Computed values

Q: What does r2SCAN molecular dynamics give for the recoil ejection of O from the surface of m-HfO2(001) (bare, reconstructed) (O recoil perpendicular to and away from the surface, site 1.59 Å below the outermost atom, 3 O–Hf surface bonds, cell area 1.06 nm², 0 K) (remark: not checked against measurements)?
A: The outward kinetic energy left to the O once it has escaped (estimated after a recoil of 12.32 eV) is 0.27 eV and the outward kinetic energy left to the O once it has escaped (estimated after a recoil of 14.1 eV) is 2.60 eV.

Task: estimate the r2SCAN molecular dynamics result for the recoil ejection of O from the surface of a-Si2N2O with 1.7 NH2/nm², 3.4 OH/nm² and 3.4 NH/nm² (O recoil perpendicular to and away from the surface, site 2.79 Å below the outermost atom, 2 O–Si surface bonds, cell area 1.18 nm², 0 K) (remark: not checked against measurements; a learned potential made the glass).
Answer: outward kinetic energy left to the O once it has escaped (estimated after a recoil of 17.06 eV) 1.79 eV